{"formula": "cesium rubidium hafnium oxide CsRbHfO3", "sg": "Pnma, #62", "xc": "r2SCAN+rVV10", "heat of formation [eV atom⁻¹]": -2.77}
{"formula": "barium lead sulfide BaPbS3", "sg": "Pnma, #62", "xc": "r2SCAN", "heat of formation [eV atom⁻¹]": -1.11}
{"formula": "strontium platinum arsenide SrPt2As2", "sg": "P2_1/c, #14", "xc": "HSE06", "heat of formation [eV atom⁻¹]": -0.90}
{"formula": "Sr3CaO4", "sg": "Pm-3m", "xc": "r2SCAN", "heat of formation [eV atom⁻¹]": -3.01}
{"formula": "ZnSnGe4As2", "sg": "P-4m2, #115", "xc": "r2SCAN+rVV10", "heat of formation [eV atom⁻¹]": -0.06}
{"formula": "strontium gallium silicide SrGa2Si4", "sg": "Cmc2_1, #36", "case": "NSP calculation", "xc": "r2SCAN", "heat of formation [eV atom⁻¹]": -0.23}
{"formula": "beryllium indium aluminum sulfide BeInAlS4", "sg": "I-4, #82", "xc": "r2SCAN", "heat of formation [eV atom⁻¹]": -1.07}
{"formula": "thallium magnesium gallium oxide TlMgGa4O8", "sg": "F-43m, #216", "xc": "r2SCAN", "heat of formation [eV atom⁻¹]": -1.92}
{"formula": "Gd2Fe3Ni7 intermetallic", "sg": "C2/m, #12", "xc": "r2SCAN", "heat of formation [eV atom⁻¹]": -0.23}
{"formula": "Hf7C5Cl4", "sg": "P-3m1, #164", "xc": "PBEsol", "heat of formation [eV atom⁻¹]": -1.34}
{"formula": "GdAu3O6", "sg": "P31m", "xc": "HSE06", "heat of formation [eV atom⁻¹]": -0.94}
{"formula": "Mg2SnGeN4", "sg": "Pc", "xc": "r2SCAN", "heat of formation [eV atom⁻¹]": -0.61}
{"formula": "Li2BaSiS4", "sg": "I-42m, #121", "xc": "r2SCAN", "heat of formation [eV atom⁻¹]": -1.60}
{"formula": "Ba3Se4", "sg": "C2/m", "xc": "r2SCAN+rVV10", "heat of formation [eV atom⁻¹]": -1.99}
{"formula": "Na2Pt3Pb5 intermetallic", "sg": "Cmc2_1, #36", "xc": "r2SCAN", "heat of formation [eV atom⁻¹]": -0.31}
{"formula": "TiAuGa intermetallic", "sg": "F-43m, #216", "xc": "r2SCAN", "heat of formation [eV atom⁻¹]": -0.47}